DFT results

We ran HSE06 on r2SCAN geometries on Ga on Si's site at the Lomer edge dislocation in Si in Fd-3m (Burgers vector 1/2⟨110⟩, line along ⟨110⟩, glide plane (001), core structure: 5/7 ring, one defect per 15.4 Å of line) (remark: the same calculation in r2SCAN missed its lab check; the crystal between the cell's cores is strongly sheared) and found that its segregation energy to the dislocation with EF at VBM + 0.23 eV, sign chosen so that positive means attraction is 0.84 eV and its segregation energy to the dislocation with EF at VBM + 0.93 eV, sign chosen so that positive means attraction is 0.84 eV.